Simulation summary

Calculations on tetragonal NbYO4 (space group I41/a, no. 88) with BEEF-vdW yield a density of 5.30 g/cm^3. Experimentally, it has a density of 5.7 g/cm³ (fergusonite, tetragonal, natural mineral).
With r2SCAN+rVV10, we obtain for AlZn2AgSe4 (space group I-42m, no. 121) a formation energy per atom of -0.8 eV/atom.
With GGA-PBEsol, we obtain for F on Ge(111) (remark: counted from the hydrogen-terminated face) an induced surface stress Δσs of -0.922 N/m.
Calculations on interstitial H in Bi2Mg2Ca3Te2 (space group R-3m, no. 166) with r2SCAN, against HSE06's band edges yield a position of the defect's donor level below E_CBM of 1.19 eV, an acceptor transition level relative to the valence band maximum of 0.37 eV and a deepest defect transition level, from the nearer of the VBM and CBM of 0.37 eV.
Calculations on the (001) facet of Hf3HgTe2 (space group P4/mmm, no. 123) with r2SCAN+rVV10 yield a surface energy γ of 0.2 J/m².
With BEEF-vdW, we obtain for Pd8Ra3 (space group C2/m, no. 12) a theoretical bandgap of 0.0 eV.
Calculations on 1T-HfTe2 (space group P-3m1, no. 164) with r2SCAN+D4 yield a formation energy per atom of -1.0 eV/atom.
Calculations on Al2KRbGe2 (space group R3m, no. 160) with r²SCAN yield a formation energy per atom of -0.2 eV/atom.
With r²SCAN, we obtain for RhZrP (space group Pnma, no. 62) a formation energy per atom of -1.4 eV/atom.
Calculations on Th2Sn (space group I4/mcm) with GGA-PBE yield a density of 10.34 g/cm^3, an energy relative to competing phases of 5 meV/atom, an E_coh of 5.69 eV/atom and a DOS at the Fermi level of 0.78 per eV per atom.
With r2SCAN+rVV10, we obtain for LuLiRb2Cl6 (space group I4/m, no. 87) a density of 3.57 g/cm^3, an energy relative to competing phases of -19 meV/atom and an E_coh of 4.02 eV/atom.
Calculations on CsLa4Sb2 (space group P4/mmm) with GGA-PBE yield a mean atomic volume of 41 Å³ per atom.